formula & symmetry & case & functional & remark & result \\
\hline
α-AlF$_3$, (11-20) surface & - & ligand transfer F* + B(CH3)3 → CH3* + BF(CH3)2, which hands CH3 to a top Al atom (originally bonded to 5 F), surface unit cell of 1.39 nm² & HSE06-D3(BJ)//r²SCAN+rVV10 & not checked against measurements & relative energy of the most stable bound configuration found, referenced to the separated reactants -0.87 eV; ΔE$_{rxn}$ from the most strongly bound state found to the separated products 1.04 eV \\
the reaction Rh(acac)(cod)(g) → Rh(s) + cod(g) + 4/5 Hacac(g) + 3/10 C2H2(g) + 2/5 CO(g) & - & Hacac: acetylacetone (enol), acac: acetylacetonate, cod: 1,5-cyclooctadiene & ωB97M(2) with measured sublimation enthalpies & the same calculation in ωB97M-V missed its lab check & ΔH$_r$ at 298 K 1.17 eV \\
atomic P adsorbate on the Ir(100) slab & - & 1.7 P/nm², most stable site & BEEF-vdW on rescaled rev-vdW-DF2 geometries & the same calculation in rev-vdW-DF2 missed its lab check on pure metals; the real surface reconstructs, unlike this one; not fully relaxed & E$_{ads}$(P) vs. PH$_3$(g) − 3/2 H$_2$(g) (exothermic if < 0) -2.88 eV \\
a-Ga-Zn-O (cation ratio Ga:Zn = 2:1) & - & Ga atom (bonded to 4 O; 3.40 Å from the defect) at an O vacancy holding one H (charge +1; as H on metal; the missing O was bonded to 2 Ga and 1 Zn; nearest metals Zn at 1.7 Å, Ga at 1.8 Å, Ga at 3.1 Å, Ga at 3.3 Å and Ga at 3.3 Å) & HSE06 on r²SCAN geometries & such values missed their lab check; a learned potential made the glass; the sign means little, as η is near 1 & gallium-71 quadrupolar coupling C_Q 16.7 MHz \\
the gas-phase protolysis RhH(CO)4 + CH3SH → Rh(CH3S)(CO)4 + H2 & - & - & ωB97X-D3(BJ) & - & 298 K reaction entropy at 1 bar -43.3 J/(mol K); ZPE correction to ΔH$_{rxn}$ -12.9 kJ mol⁻¹ \\
Ge(001)-(2×1):H & - & reaction CH3(g) + H* → CH4(g) (abstraction by a radical) at a surface Ge atom, surface cell area 2.56 nm² & HSE06-D3(BJ)//r²SCAN+rVV10 with a ωB97M-V cluster correction & r2SCAN+rVV10 missed its lab check on barriers & energy barrier measured from the adsorbed state 0.12 eV; transition-state energy relative to the separated reactants -0.05 eV; E$_a$,rev (from adsorbed products) 1.72 eV; E$_a$,overall incl. desorption (largest energy increase from any state to a later one) 0.15 eV \\
InGaZnO$_4$ in the amorphous state & - & O atom (neighbours Ga at 1.86 Å (which has 4 O), Zn at 2.05 Å (5 O), Zn at 2.06 Å (4 O), In at 2.20 Å (5 O); 2.38 Å from the defect) at an O vacancy with one H 2.7 Å away (charge -1; as H on metal; the missing O was bonded to 1 In and 2 Zn; the metals nearest to the vacant site are Zn at 1.2 Å, Zn at 1.8 Å, In at 2.3 Å, Ga at 2.9 Å and Ga at 2.9 Å) & LAK ΔSCF on r²SCAN geometries & not checked against measurements; a learned potential made the glass; metals trap two of the electrons, and in HSE06 such forms are almost never as stable as charge +1; without the cell's charged background, about 0.2 eV higher per unit of positive charge & core-electron binding energy shift ΔCEBE of O 1s from the O mean in the defect-free film 0.23 eV \\
bare Au(111) substrate & - & ordered monolayer of the amine C8H19N (R-NH2 → RNH2*, R = octyl), 4.58 molecules per square nanometre, with 1 in the computational cell & rev-vdW-DF2 & not checked against measurements; without the herringbone reconstruction & reaction energy per molecule relative to the uncoated surface and gas-phase molecules (negative = favorable) -1.08 eV; SAM formation energy per area vs the unfunctionalized surface and gas-phase precursor (favorable when negative) -4.9 eV/nm²; work function of the surface without the monolayer 5.44 eV \\
bare Ni(111) & - & ordered monolayer of the carboxylic acid C12H24O2 (R-COOH → RCOO* + ½ H2, R = undecyl), 4.81 molecules per nm², 1 per cell & optB88-vdW on rev-vdW-DF2 geometries & not checked against measurements & reaction energy per molecule relative to the uncoated surface and gas-phase molecules (negative = favorable) -2.23 eV \\
initially bare Ag(111), after adsorbing 13.9 F per nm² & - & removal of one surface atom as Ag(g), 0.86 nm² cell & r²SCAN+rVV10 & not checked against measurements; a rebuilt layer, which a real surface needn't reach; an upper bound & lowest removal energy found among the sites, with any ligands supplied by the surface 3.39 eV \\
rutile (TiO$_2$) & - & vanadium-on-Ti substitution, M$_{tot}$ = 0 μ_B at q = +1, M$_{tot}$ = 1 μ_B at q = 0 & HSE06 hybrid DFT & depends on the cell's size; from an extrapolated curve; such barriers missed their lab check, and real ones can be far lower & classical e⁻ capture barrier (CCD curve crossing, q$_{initial}$ = +1) 0.03 eV \\
the aqueous cleavage of the Si-H bond of Si(SiH3)(OH)2-H (a cluster model of silicon) by F⁻ with NH4⁺ & - & 3 further explicit waters, etchant at 1 mol/L, its parts already together, associative path & r²SCAN-D4/SMD//B3LYP-D4 & this method missed its lab check & Δ‡G at 25 °C (greatest increase from the reactants or any preceding local minimum) 41.5 kJ mol⁻¹; log₁₀(k$_{TST}$/s⁻¹) per bond (25 °C, [preassociated etchant] = 1 M) 5.5 \\
gas-phase dissociation W(C2Me2)(CO)5⁺ → W(C2Me2)(CO)4⁺ + CO & - & C2Me2: 2-butyne & ωB97M-V//ωB97X-D3(BJ) & not checked against measurements; far from the other functionals & dissociation energy at 0 K 0.97 eV \\
hydrogen interstitial (H_i) in amorphous Sn-Zn oxide with Sn:Zn = 1:1 & - & sample #6, 155 atoms & HISS + transition-state theory with r²SCAN prefactors & a learned potential made the glass; the activation energy is too high, to judge by measurements on In-Ga-Zn oxides & E$_a$ of defect diffusion in charge state +1, 100–400 °C 1.24 eV; log10 of the pre-exponential factor of the diffusion coefficient in cm²/s, q = +1, from 100 to 400 °C -1.1 \\
amorphous Ga-Zn oxide (Ga:Zn = 1:2) & - & O atom (bonded to 1 Ga and 3 Zn; 3.45 Å from the defect) at interstitial H (charge +1; as a hydroxyl; nearest metals Zn at 2.2 Å, Ga at 2.5 Å, Zn at 2.5 Å, Zn at 2.9 Å and Ga at 3.0 Å) & r2SCAN meta-GGA & such values missed their lab check; a learned potential made the glass & ¹⁷O NMR quadrupolar coupling parameter C_Q -2.65 MHz; electric field gradient asymmetry parameter 0.42 \\
Si0.5Ge0.5(100)-(2×1), with one Cl on each dimer atom & - & C atom (in C2H5; bonded to 3 H and C) of reacted AlEt3 (split into C4H10AlCl (with Cl from the slab, with no bond to the surface) and C2H5 (on Si)), coverage 0.82 per nm² & PBEsol ΔSCF on r²SCAN+rVV10 geometries & its lab check passed, but had no case like this; one random arrangement of the alloy; other products may be lower & C 1s binding energy (referenced to the vacuum level of the adsorbate-free surface, calibrated to one measured line) 289.65 eV \\
Si & Fd-3m & niobium replacing silicon at the Frank partial dislocation bordering an inserted extra plane, Burgers vector 1/3⟨111⟩, line along ⟨110⟩, fault plane (111), core structure: 5/7 ring, with every atom fourfold, one defect per 15.4 Å of line & r2SCAN meta-GGA & - & shortest interatomic distance from Nb in the bulk crystal (charge state 0) 2.51 Å; q_Löwdin(Nb), bulk, defect charge 0 0.60 e; Hirshfeld-projected atomic moment of niobium in the bulk for defect charge 0 0.73 μ_B; bulk defect relaxation volume (q = 0) 10.0 Å³ \\
BeSe & F-43m & tensile loading in the [100] direction, uniaxial stress state & r2SCAN meta-GGA & - & transverse strain perpendicular to the loading direction and to [010] at 1% tensile strain -0.3 %; transverse strain perpendicular to the loading direction and to [010] at 2.5% tensile strain -0.7 %; transverse strain perpendicular to the loading direction and to [010] at 5% tensile strain -1.3 %; transverse strain perpendicular to the loading direction and to [010] at 7.5% tensile strain -1.8 %; transverse strain perpendicular to the loading direction and to [010] at 10% tensile strain -2.2 %; transverse strain perpendicular to the loading direction and to [010] at 12.5% tensile strain -2.6 % \\
F_i point defect near the interface of a-Al$_2$O$_3$ on a-InGaZn$_4$O$_7$ & - & 0.9 Å into the amorphous Al2O3 from interface 1, bonded to 1 Al + 1 Ga + 1 Zn at charge -1, Fermi level at the VBM of amorphous InGaZn4O7, against F2 molecules & HSE06 hybrid DFT & one site in one model; not converged with the cell's size; not checked against measurements & formation energy (q = -1) -0.29 eV \\
amorphous In-Ga-Zn-O (In:Ga:Zn = 3:1:1) & - & In atom (bonded to 5 O; 3.80 Å from the defect) at an O vacancy holding one H (charge -1; as H on metal; the missing O was bonded to 2 In and 2 Zn; nearest metals Zn at 1.8 Å, Zn at 1.9 Å, In at 2.1 Å, In at 2.6 Å and Zn at 3.7 Å) & HSE06 on r²SCAN geometries & such values missed their lab check, which had only other elements; a learned potential made the glass; it may ionize in a larger cell; metals trap two of the electrons, and in HSE06 such forms are almost never as stable as charge +1 & ¹¹⁵In nuclear quadrupole coupling constant (C_Q) 125 MHz \\
GaN & - & $\mathrm{Cd_{Ga}}$–$\mathrm{As_{N}}$ complex, charge 0, spin 1/2, about Cs symmetry, nucleus: Ga with 3 N at 1.92 to 1.94 Å and 1 As at 2.27 Å, 2.27 Å from the atom with the most spin, mean of 2 alike & PBEsol on HSE06 geometries & - & nuclear quadrupole coupling constant (NQCC) of gallium-69 12.0 MHz; Voronoi spin population of the atom 0.011 electrons \\
4H-SiC & - & $\mathrm{Au_{i}}$ defect, 4H polytype, charge +2, spin 1/2, about Cs symmetry, nucleus: Si with 4 C at 1.84 to 1.89 Å, 1.84 Å from the atom with the most spin, mean of 2 alike & PBEsol on HSE06 geometries & - & Voronoi spin population of the atom 0.010 electrons \\
monoclinic HfO$_2$ & - & $\mathrm{Cu_{i}}$–$\mathrm{Sn_{Hf}}$ complex, charge 0, spin 1/2, about C1 symmetry, nucleus: O with 3 Hf at 2.12 to 2.26 Å and 1 Sn at 2.21 Å, 2.21 Å from the atom with the most spin & PBEsol on HSE06 geometries & this charge is never the stable one & ¹⁷O Fermi contact term -51.8 MHz; uniaxial hyperfine constant b of the oxygen-17 nucleus (A∥ = a + 2b) -6.38 MHz; ¹⁷O C$_Q$ -2.02 MHz; Voronoi spin population of the atom 0.054 electrons \\
isolated Bi adatom on W(211) & - & - & DFT (PBEsol) & the same calculation in r2SCAN+rVV10 missed its lab check on barriers & lowest hopping diffusion barrier 0.331 eV; E$_a$ for hopping along the second-fastest diffusion direction 1.362 eV \\